crystal  space group  case  method  remark  mean electron effective mass [m_e]  expt.
Ge₂Sc₂Te₅  P-3m1, trigonal  -  rVV10  -  0.52  -
Cu₂ZnTiS₄  I-42m, tetragonal  -  PBEsol  -  1.08  -
Hf₃SiO₈  Immm, orthorhombic  -2.25% biaxial strain in the (100) plane, other dimensions held  LAK  -  1.01  -
defect chalcopyrite zinc thiogallate  -  -1% biaxial strain in the (001) plane  PBEsol  -  0.21  -
CdPbO₂  P4mm, tetragonal  at 6 GPa  PBE  -  0.59  -
BaSnGe₃O₉  P-6c2, hexagonal  at 4 GPa  PBEsol  -  0.38  -
Zn4TeSe3  P-43m  at 8 GPa  LDA  -  0.09  -
MgSn₅O₆  Pm, monoclinic  at 7.5 GPa  r2SCAN+D3(BJ)  -  0.52  -
ordered Hf₀.₅Zr₀.₅S₂  P-3m1, trigonal  -0.8% uniaxial strain along [1-100]  GLLB-SC  doubtful  0.63  -
Be₂Zn₃S₃Se₂  R3m, rhombohedral  -  r2SCAN  doubtful  0.40  -
InGaAl₄P₆  C222, orthorhombic  -1.5% uniaxial strain along [010]  GLLB-SC  -  0.37  -
Sn₂F₃I  Cmcm, orthorhombic  +1% uniaxial strain along [100], other dimensions held  LDA  doubtful: the result may have an error that comes from the set-up or the analysis  0.36  -
ordered Ba₀.₅Sr₀.₅HfO₃  P4/mmm, tetragonal  +1% uniaxial strain along [001], other dimensions held  r2SCAN  -  0.49  -
ZnSiN2  R3m  -  PBEsol+D3(BJ)  -  0.24  -
ordered Al₀.₂₅In₀.₇₅Sb₀.₂₅P₀.₇₅  R3m, rhombohedral  -  MS2  -  0.12  -
BaSrTi2O6  Fm-3m  -4.5% uniaxial strain along [111], other dimensions held  PBE  -  0.52  -
cubic barium titanate  -  -  LDA (VWN)  -  0.55  BaTiO3 (P4mm): electron mass = 6.5 m_e
MgCd2Se3  P21  +0.5% uniaxial strain along [010]  vdW-DF  -  0.13  -
GaAlBN₃  P3m1, trigonal  at 2.5 GPa  PBEsol  -  0.40  -
LaCN₂Cl  P2₁/m, monoclinic  +4.5% biaxial strain in the (001) plane, other dimensions held  PBEsol  -  2.65  -
In₃Ga₂AlP₆  Cm, monoclinic  +1% uniaxial strain along [100]  r2SCAN  -  0.13  -
MgSnO₂  P4mm, tetragonal  -  r2SCAN+rVV10  -  0.49  -
molybdenum sulfide selenide  C2/m, monoclinic  -1% biaxial strain in the (100) plane  r2SCAN+D3(BJ)  doubtful  0.57  -
InLiH₂F₂  R3m, rhombohedral  -  PBEsol  -  0.50  -